According to r2SCAN+rVV10, Cs3BAs2 [C2/c] has a pressure dependence of the mean index of refraction d⟨n⟩/dP of 42.43 10⁻³ per GPa, a maximum stress-optic coefficient of 38.11 per TPa, a highest AO figure of merit for longitudinal acoustic waves of 85.1 10⁻¹⁵ s³/kg and a largest Brillouin scattering figure of merit n⁷p²/ρv of 1244.7 10⁻⁹ m² s/kg.

At the r2SCAN+rVV10 level, SnLi2GeS4 [Cm] shows a pressure dependence of the mean index of refraction d⟨n⟩/dP of 59.11 10⁻³ per GPa, a maximum stress-optic coefficient of 62.57 per TPa, a highest AO figure of merit for longitudinal acoustic waves of 244.6 10⁻¹⁵ s³/kg and a largest Brillouin scattering figure of merit n⁷p²/ρv of 3778.8 10⁻⁹ m² s/kg.

At the r2SCAN meta-GGA level, ordered Cs0.5Li0.5Br [I-42d] shows a pressure dependence of the mean index of refraction d⟨n⟩/dP of 39.11 10⁻³ per GPa, a maximum stress-optic coefficient of 7.8 per TPa and a highest AO figure of merit for longitudinal acoustic waves of 41.25 10⁻¹⁵ s³/kg.

At the r2SCAN meta-GGA level, Sn2InCl5 [P2_1/c] shows a pressure dependence of the mean index of refraction d⟨n⟩/dP of 142.97 10⁻³ per GPa, a maximum stress-optic coefficient of 56.1 per TPa, a highest AO figure of merit for longitudinal acoustic waves of 455.07 10⁻¹⁵ s³/kg and a largest Brillouin scattering figure of merit n⁷p²/ρv of 2624.1 10⁻⁹ m² s/kg.

According to r2SCAN+rVV10, La3MoO9B [P6_3] has a pressure dependence of the mean index of refraction d⟨n⟩/dP of 3.45 10⁻³ per GPa, a maximum stress-optic coefficient of 3 per TPa, a highest AO figure of merit for longitudinal acoustic waves of 1.50 10⁻¹⁵ s³/kg and a largest Brillouin scattering figure of merit n⁷p²/ρv of 94.7 10⁻⁹ m² s/kg.

According to r2SCAN meta-GGA, BeZnSe2 [I-42d] has a pressure dependence of the mean index of refraction d⟨n⟩/dP of 1.33 10⁻³ per GPa, a maximum stress-optic coefficient of 14.9 per TPa and a highest AO figure of merit for longitudinal acoustic waves of 1.61 10⁻¹⁵ s³/kg.

According to DFT (PBEsol), KI5O13 [C2] has a pressure dependence of the mean index of refraction d⟨n⟩/dP of 97.22 10⁻³ per GPa and a largest Brillouin scattering figure of merit n⁷p²/ρv of 3432.1 10⁻⁹ m² s/kg.

According to r2SCAN+rVV10, LiN3 [C2/m] has a pressure dependence of the mean index of refraction d⟨n⟩/dP of 13.54 10⁻³ per GPa, a highest AO figure of merit for longitudinal acoustic waves of 14.05 10⁻¹⁵ s³/kg and a largest Brillouin scattering figure of merit n⁷p²/ρv of 1659.6 10⁻⁹ m² s/kg.

According to r2SCAN+rVV10, RbCaH3 [Pm-3m] has a pressure dependence of the mean index of refraction d⟨n⟩/dP of 10.42 10⁻³ per GPa, a maximum stress-optic coefficient of 2.8 per TPa, a highest AO figure of merit for longitudinal acoustic waves of 1.59 10⁻¹⁵ s³/kg and a largest Brillouin scattering figure of merit n⁷p²/ρv of 63.5 10⁻⁹ m² s/kg.

According to r2SCAN+rVV10, MoTl2O4 [C2] has a pressure dependence of the mean index of refraction d⟨n⟩/dP of 44.62 10⁻³ per GPa, a maximum stress-optic coefficient of 51.63 per TPa, a highest AO figure of merit for longitudinal acoustic waves of 166.9 10⁻¹⁵ s³/kg and a largest Brillouin scattering figure of merit n⁷p²/ρv of 1048.8 10⁻⁹ m² s/kg.

At the r2SCAN meta-GGA level, RbSeO2F [Cm] shows a pressure dependence of the mean index of refraction d⟨n⟩/dP of 34.47 10⁻³ per GPa, a maximum stress-optic coefficient of 19.9 per TPa and a highest AO figure of merit for longitudinal acoustic waves of 53.52 10⁻¹⁵ s³/kg.

According to r2SCAN+rVV10, BaRaNH [R-3m] has a pressure dependence of the mean index of refraction d⟨n⟩/dP of 36.26 10⁻³ per GPa, a maximum stress-optic coefficient of 62.63 per TPa, a highest AO figure of merit for longitudinal acoustic waves of 104.2 10⁻¹⁵ s³/kg and a largest Brillouin scattering figure of merit n⁷p²/ρv of 2690.9 10⁻⁹ m² s/kg.

According to r2SCAN+rVV10, CaICl [Pmn2_1] has a pressure dependence of the mean index of refraction d⟨n⟩/dP of 22.23 10⁻³ per GPa, a maximum stress-optic coefficient of 14.8 per TPa and a highest AO figure of merit for longitudinal acoustic waves of 20.3 10⁻¹⁵ s³/kg.

According to r2SCAN+rVV10, Ba2NI [P-3m1] has a pressure dependence of the mean index of refraction d⟨n⟩/dP of 18.80 10⁻³ per GPa, a maximum stress-optic coefficient of 99.1 per TPa, a highest AO figure of merit for longitudinal acoustic waves of 42.4 10⁻¹⁵ s³/kg and a largest Brillouin scattering figure of merit n⁷p²/ρv of 639.1 10⁻⁹ m² s/kg.

At the r2SCAN meta-GGA level, BaHBr [P4/nmm] shows a pressure dependence of the mean index of refraction d⟨n⟩/dP of 17.85 10⁻³ per GPa, a maximum stress-optic coefficient of 7.32 per TPa and a highest AO figure of merit for longitudinal acoustic waves of 14.9 10⁻¹⁵ s³/kg.

At the r2SCAN meta-GGA level, Na3MgC2O6Cl [Fd-3] shows a pressure dependence of the mean index of refraction d⟨n⟩/dP of 4.11 10⁻³ per GPa, a maximum stress-optic coefficient of 4.06 per TPa, a highest AO figure of merit for longitudinal acoustic waves of 0.70 10⁻¹⁵ s³/kg and a largest Brillouin scattering figure of merit n⁷p²/ρv of 40.4 10⁻⁹ m² s/kg.

According to r2SCAN+rVV10, Li2CN2 [I4/mmm] has a pressure dependence of the mean index of refraction d⟨n⟩/dP of 5.91 10⁻³ per GPa, a maximum stress-optic coefficient of 59 per TPa, a highest AO figure of merit for longitudinal acoustic waves of 1.57 10⁻¹⁵ s³/kg and a largest Brillouin scattering figure of merit n⁷p²/ρv of 389.2 10⁻⁹ m² s/kg.

At the r2SCAN meta-GGA level, scheelite-type ZnCaF4 shows a pressure dependence of the mean index of refraction d⟨n⟩/dP of 2.94 10⁻³ per GPa, a highest AO figure of merit for longitudinal acoustic waves of 0.88 10⁻¹⁵ s³/kg and a largest Brillouin scattering figure of merit n⁷p²/ρv of 33.3 10⁻⁹ m² s/kg.

At the r2SCAN+rVV10 level, RbGeI3 [P2_12_12_1] shows a pressure dependence of the mean index of refraction d⟨n⟩/dP of 191.82 10⁻³ per GPa, a maximum stress-optic coefficient of 305.63 per TPa and a largest Brillouin scattering figure of merit n⁷p²/ρv of 5032 10⁻⁹ m² s/kg.

According to r2SCAN+rVV10, CsBSe2 [C2/c] has a pressure dependence of the mean index of refraction d⟨n⟩/dP of 50.21 10⁻³ per GPa, a maximum stress-optic coefficient of 39.2 per TPa, a highest AO figure of merit for longitudinal acoustic waves of 122 10⁻¹⁵ s³/kg and a largest Brillouin scattering figure of merit n⁷p²/ρv of 1308.1 10⁻⁹ m² s/kg.

According to r2SCAN+rVV10, Ba3SiO5 [I4/mcm] has a pressure dependence of the mean index of refraction d⟨n⟩/dP of 4.07 10⁻³ per GPa, a maximum stress-optic coefficient of 3.9 per TPa, a highest AO figure of merit for longitudinal acoustic waves of 2.15 10⁻¹⁵ s³/kg and a largest Brillouin scattering figure of merit n⁷p²/ρv of 32.1 10⁻⁹ m² s/kg.

According to r2SCAN+rVV10, Sb4O5Br2 [P2_1/c] has a pressure dependence of the mean index of refraction d⟨n⟩/dP of 31.69 10⁻³ per GPa, a maximum stress-optic coefficient of 66.52 per TPa, a highest AO figure of merit for longitudinal acoustic waves of 122.1 10⁻¹⁵ s³/kg and a largest Brillouin scattering figure of merit n⁷p²/ρv of 2231.2 10⁻⁹ m² s/kg.

At the r2SCAN meta-GGA level, TlZnMoO4(OH) [P212121] shows a pressure dependence of the mean index of refraction d⟨n⟩/dP of 45.24 10⁻³ per GPa, a maximum stress-optic coefficient of 14.47 per TPa, a highest AO figure of merit for longitudinal acoustic waves of 94.56 10⁻¹⁵ s³/kg and a largest Brillouin scattering figure of merit n⁷p²/ρv of 1084.6 10⁻⁹ m² s/kg.

At the r2SCAN+rVV10 level, B1 BaS shows a pressure dependence of the mean index of refraction d⟨n⟩/dP of 10.92 10⁻³ per GPa, a maximum stress-optic coefficient of 13.93 per TPa and a highest AO figure of merit for longitudinal acoustic waves of 9.00 10⁻¹⁵ s³/kg.

At the r2SCAN+rVV10 level, CaK2H4 [I4/mmm] shows a pressure dependence of the mean index of refraction d⟨n⟩/dP of 10.01 10⁻³ per GPa, a maximum stress-optic coefficient of 4.4 per TPa, a highest AO figure of merit for longitudinal acoustic waves of 1.36 10⁻¹⁵ s³/kg and a largest Brillouin scattering figure of merit n⁷p²/ρv of 61.7 10⁻⁹ m² s/kg.

At the r2SCAN meta-GGA level, SrTlPOS3 [Pnma] shows a pressure dependence of the mean index of refraction d⟨n⟩/dP of 45.34 10⁻³ per GPa, a maximum stress-optic coefficient of 36.05 per TPa, a highest AO figure of merit for longitudinal acoustic waves of 108.64 10⁻¹⁵ s³/kg and a largest Brillouin scattering figure of merit n⁷p²/ρv of 1587.2 10⁻⁹ m² s/kg.

At the r2SCAN+rVV10 level, BaSrNH [R3m] shows a pressure dependence of the mean index of refraction d⟨n⟩/dP of 23.76 10⁻³ per GPa, a maximum stress-optic coefficient of 41.79 per TPa, a highest AO figure of merit for longitudinal acoustic waves of 40.2 10⁻¹⁵ s³/kg and a largest Brillouin scattering figure of merit n⁷p²/ρv of 2253 10⁻⁹ m² s/kg.

At the r2SCAN meta-GGA level, ZrBaN2 [P4/nmm] shows a pressure dependence of the mean index of refraction d⟨n⟩/dP of 5.13 10⁻³ per GPa, a maximum stress-optic coefficient of 20.56 per TPa and a highest AO figure of merit for longitudinal acoustic waves of 18.6 10⁻¹⁵ s³/kg.

According to r2SCAN+rVV10, CaY2Se4 [I-42d] has a pressure dependence of the mean index of refraction d⟨n⟩/dP of 16.48 10⁻³ per GPa, a maximum stress-optic coefficient of 8.93 per TPa, a highest AO figure of merit for longitudinal acoustic waves of 22.25 10⁻¹⁵ s³/kg and a largest Brillouin scattering figure of merit n⁷p²/ρv of 917 10⁻⁹ m² s/kg.

According to r2SCAN+rVV10, Zn4SBr6 [F-43m] has a pressure dependence of the mean index of refraction d⟨n⟩/dP of 18.59 10⁻³ per GPa, a maximum stress-optic coefficient of 23 per TPa, a highest AO figure of merit for longitudinal acoustic waves of 13.8 10⁻¹⁵ s³/kg and a largest Brillouin scattering figure of merit n⁷p²/ρv of 251.3 10⁻⁹ m² s/kg.

According to r2SCAN+rVV10, KNa2BP2 [C2/m] has a pressure dependence of the mean index of refraction d⟨n⟩/dP of 14.60 10⁻³ per GPa and a highest AO figure of merit for longitudinal acoustic waves of 17.73 10⁻¹⁵ s³/kg.

According to r2SCAN+rVV10, Cs2TeSe4 [Cmcm] has a pressure dependence of the mean index of refraction d⟨n⟩/dP of 79.44 10⁻³ per GPa, a maximum stress-optic coefficient of 261.03 per TPa, a highest AO figure of merit for longitudinal acoustic waves of 1320.58 10⁻¹⁵ s³/kg and a largest Brillouin scattering figure of merit n⁷p²/ρv of 10223 10⁻⁹ m² s/kg.